DFT results

amorphous Ga2O3, O atom (bonded to 3 Ga; 3.30 Å from the defect) at interstitial H (charge +1; as a hydroxyl; nearest metals Ga at 2.5 Å, Ga at 2.6 Å, Ga at 2.6 Å, Ga at 3.2 Å and Ga at 3.3 Å) | HSE06 on r2SCAN geometries (remark: such values missed their lab check; a learned potential made the glass) | ¹⁷O NMR quadrupolar coupling parameter C_Q: 3.31 MHz
surface-fluorinated α-Al2O3(0001), 10.2 F nm⁻², reaction AlI3* → Al vacancy + AlI3(g) at a top Al atom (originally bonded to 3 F and 3 O), in a rebuilt form of the surface, 1.37 nm² cell | ωB97M-V//r2SCAN+rVV10 (remark: not checked against measurements; a state may be metastable; the starting site has a lower form; the surface has many rebuilt forms, and lower ones may exist) | energy to desorb the etch product: 3.59 eV
hydrolysis of the Si-Si bond in Si(SiH3)2(OH)-SiH3 (a cluster model of silicon) in aqueous solution, 6 further explicit waters, in pure water, associative path | ωB97M-V/SMD//B3LYP-D4 (remark: this method missed its lab check) | ΔE_el(separated reactants → reactant complex): -44.3 kJ/mol | electronic energy of the first transition structure (Si–O formation accompanied by 2 H transfers) measured from the reactants at infinite separation: 33.8 kJ/mol | E_el(INT1, adduct) − E_el(separated reactants): 22.4 kJ/mol | electronic energy of the second transition state relative to the separated reactants (Si-Si breaks and H transfer): 38.2 kJ/mol | ΔE_el(separated reactants → IM2, bond broken and new group on the central atom): 25.5 kJ/mol | ΔE(TS3, H transfer) relative to isolated reactants: 37.8 kJ/mol
TiN(100) (clean surface), reaction NMe3 → C3H8N* + H* (by C-H scission, with the H going to the surface's N; NMe3 = trimethylamine), 1.16 nm² cell | optB88-vdW//r2SCAN+rVV10 (remark: not checked against measurements) | reaction energy from the separated reactants to the adsorbed products: 0.39 eV
hexagonal CaZnPb (space group P63/mmc), r2SCAN structure | PBEsol | Fermi velocity averaged over the Fermi surface: 6.63 ×10⁵ m/s
CHC(O)O* → CC(O)O* + H* on Ru(10-15) | RPBE//rev-vdW-DF2 | forward barrier E_a,fwd, referenced to the adsorbed reactant: 0.17 eV
reaction of Hf(OH)3-NH2 (a model cluster for the oxidized hafnium nitride surface) with H2O2 in water that breaks the Hf–N bond without O–O cleavage, 3 further explicit waters, etchant at 1 mol/L, a path on which the metal first binds the new group | PBE0-D3(BJ)/SMD//B3LYP-D4 (remark: this method missed its lab check; the change with temperature is unreliable; the metal has fewer neighbors than in many solids, so may react far more easily than its film; the metal may hold too few waters; ωB97M-V's barriers on metals are below measured ones) | log10 of the pseudo-first-order Eyring rate constant per bond in s⁻¹ at 80 °C and 1 mol/L etchant: 5.7
trigonal Pd2Al3 (space group P-3m1), D513 structure, in tension along [0001], other stresses relaxed | r2SCAN | strain energy at 15% tensile strain: 155.7 meV/atom | strain energy at 17.5% tensile strain: 194.1 meV/atom | strain energy at 20% tensile strain: 231.7 meV/atom | strain energy at 22.5% tensile strain: 267.5 meV/atom
gaseous PHCl2, name: dichlorophosphine | ωB97M-V without VV10//ωB97X-D3(BJ) | magnitude of the dipole moment: 1.20 D | orientationally averaged static electronic polarizability: 8.27 Å^3
Mn-substituted m-phase Hf0.5Zr0.5O2 (P21/c) with a Mn cation fraction of 3.12% and a compensating O-vacancy fraction of 1.56%, stress-free, one quasi-random Zr16Hf15MnO63 cell | r2SCAN+rVV10 | monoclinic angle β: 99.3 ° | cell volume per cation: 34.67 Å^3 | total magnetization of the cell, spin only, initialized ferromagnetically: 5 μB
gas-phase dissociation ZnMe(SH)⁺ → ZnMe + SH⁺ | ωB97M-V//ωB97X-D3(BJ) (remark: not checked against measurements) | dissociation energy (T = 0 K): 4.78 eV
am-In2O3, In atom (bonded to 6 O; 3.23 Å from the defect) at interstitial H (charge -1; as a hydroxyl; nearest metals In at 2.4 Å, In at 2.5 Å, In at 2.6 Å, In at 2.8 Å and In at 3.1 Å) | HSE06 on r2SCAN geometries (remark: such values missed their lab check, which had only other elements; a learned potential made the glass; the structure isn't a minimum in HSE06; metals trap two of the electrons, and in HSE06 such forms are almost never as stable as charge +1; includes a lasting rearrangement of the glass) | ¹¹⁵In NMR quadrupolar coupling parameter C_Q: -261 MHz